Computed values

Compound; Symmetry; Case; Theory; Remark; Result
elemental silicon-I; -; Li interstitial complexed with a substitutional Zn atom, charge 0, spin 1/2, about C1 symmetry, nucleus: Zn with 4 Si at 2.31 to 2.50 Å and 1 Li at 2.38 Å, part of the defect, 2.5 Å from the atom with the most spin; HSE06 hybrid DFT; "probably depends on the cell's size; the isotropic part lacks core polarization"; "principal ⁶⁷Zn hyperfine value (smallest in size) 3.32 MHz; principal ⁶⁷Zn hyperfine value (middle in size) -18.2 MHz; principal ⁶⁷Zn hyperfine value (largest in size) -20.5 MHz"
Si substituting for Hf near the interface of orthorhombic-phase Hf₀.₅Zr₀.₅O₂(100) on amorphous SiO₂; -; 6-coordinated site (all O) in amorphous SiO₂, 0.1 Å away from interface 1; HSE06 hybrid DFT; "one site in one model; a metastable level; includes a wider rearrangement of the stack; not converged with the cell's size; this method missed its lab check; includes rebonding"; "vertical level above valence band of orthorhombic Hf0.5Zr0.5O2 (charge -1 to 0) 3.61 eV; relaxation energy after the vertical transition (charge -1 to 0) 1.89 eV; mass-weighted displacement ΔQ between the charge states (0/-1) 6.7 amu^½ Å"
disilicon dinitride oxide; Cmc2₁, orthorhombic; P on the Si site complexed with B on the Si site, charge +1, spin 1/2, about C1 symmetry, nucleus: Si with 1 O at 1.61 Å and 3 N at 1.70 to 1.82 Å, 1.82 Å from the atom with the most spin; PBEsol on HSE06 geometries; "not fully relaxed; the isotropic part lacks core polarization"; "isotropic ²⁹Si hyperfine coupling a 15.3 MHz; axial ²⁹Si hyperfine coupling b (A∥ = a + 2b) 0.23 MHz"
α-cristobalite SiO2(101) with 4.9 single silanols per nm²; -; band of the free O-H stretch of hydrogen-bonded OH2 bonded to La (one mode per cell) at the reacting site after the step La-O-H* + Hf(NMe2)4 → La-O-Hf(NMe2)3* + HNMe2 (earlier: LaCp3 binds at O-H and loses Cp as CpH, then H2O replaces the grafted group's Cp with OH, releasing CpH (twice)), 1.6 nm² cell; r²SCAN+rVV10; "not checked against measurements; other bonds also changed, which the equation doesn't show; the product may have lower forms"; infrared intensity (per cell, field normal to the surface) 21 km/mol
shorted FeCAP made of (001)-oriented Pca21 Hf₀.₅Zr₀.₅O₂ and Ag(111) electrodes; -; thickness = 8 cation planes, ordered alloy configuration, misfit strain applied to the fcc Ag electrodes, abrupt interfaces and a single domain assumed, polarization w.r.t. nonpolar cubic fluorite; r²SCAN+rVV10; "this method missed its lab check; includes any change in the interface's bonding"; "change in the electron barrier on polarization switching (pointing away from the electrode minus toward it) -0.58 eV; effective screening length -0.042 Å"
amorphous In-Ga oxide (In:Ga = 1:5); -; "O atom (bonded to 1 In and 2 Ga; 3.41 Å from the defect) at interstitial H (charge -1; as H on metal; nearest metals Ga at 1.6 Å, In at 2.0 Å, In at 3.3 Å, Ga at 3.4 Å and Ga at 3.5 Å)"; HSE06 on r²SCAN geometries; "such values missed their lab check; a learned potential made the glass; usually not the lowest form at this charge"; quadrupole coupling C_Q of ¹⁷O 6.64 MHz
reaction SiH₂Cl₂* → SiH₂Cl* + Cl* on Si-terminated NbSi₂(10-12) precovered with 9.1 Cl per nm²; -; cell cross-section 1.53 nm^2; RPBE//rev-vdW-DF2; "the layer has a lower arrangement that the search missed; the surface itself rearranges; counts from the reactant's rearranged layer; the top may be too high, as its layer is in a higher form than the reactant's; the search may have missed a lower arrangement of the layer; may include a further rebuilding of the surface; only an estimate, as no saddle converged; it binds differently on the clean surface"; energy of the transition state less that on the clean surface, both relative to the gas 2.96 eV
monoclinic zirconium(IV) oxide; P2₁/c, monoclinic; Ta on the Zr site complexed with N on the O site, charge -1, spin 1/2, on the O site with 4 Zr at a mean 2.21 Å, about C1 symmetry, nucleus: Zr with 6 O at 2.07 to 2.32 Å and 1 N at 2.19 Å, 3.26 Å from the atom with the most spin; r²SCAN on HSE06 geometries; not checked against measurements; quadrupole coupling eQVzz/h of ⁹¹Zr 27.2 MHz
Br diffusion along the coincidence interface of Rh(111) with Al-terminated α-Al2O3(0001); -; matched at 3:1 surface cells, rotated by 30°, Al2O3 strained by -2.2% and -2.2%; DFT (PBEsol); "the same calculation in r2SCAN missed its lab check; an idealized interface; the cell's two interfaces act on each other across the thin layer"; "migration barrier of the pair of substitutional Br and a vacancy on Rh sites (along [-101]) 2.28 eV; migration barrier of the pair of substitutional Br and a vacancy on Rh sites (along [1-21]) 2.28 eV"
substitutional In on an Hf site near the amorphous HfO₂/amorphous InGa₃Zn₂O₈ interface; -; 5-coordinated site (all O) in amorphous HfO₂, 1.5 Å away from interface 1; HSE06 hybrid DFT; "one site in one model; shallow levels aren't counted"; "stable charge with the Fermi level at the VBM of amorphous InGa3Zn2O8 0.00 e; stable charge with the Fermi level at the CBM of amorphous InGa3Zn2O8 -1 e"
baddeleyite-type hafnium(IV) oxide; -; Zr on the Hf site complexed with C on the O site, charge -1, spin 1/2, on the O site with 4 Hf at a mean 2.20 Å, about C1 symmetry, nucleus: Hf with 6 O at 2.08 to 2.24 Å and 1 C at 2.21 Å, 2.21 Å from the atom with the most spin; r²SCAN on HSE06 geometries; this charge is never the stable one; net spin on the atom (in its Voronoi cell) -0.004 electrons
θ-aluminum(III) oxide; -; vacancy on the O sublattice complexed with Ga on the Al site, charge -1, spin 1/2, on the Al site with 4 O at a mean 1.77 Å and the O site with 3 Al at a mean 1.79 Å, about C1 symmetry, nucleus: O with 3 Al at 1.75 to 1.89 Å, 1.89 Å from the atom with the most spin; PBEsol on HSE06 geometries; -; "isotropic ¹⁷O hyperfine coupling a -62.2 MHz; axial ¹⁷O hyperfine coupling b (A∥ = a + 2b) -5.59 MHz; quadrupole coupling eQVzz/h of ¹⁷O 2.41 MHz; net spin on the atom (in its Voronoi cell) 0.052 electrons"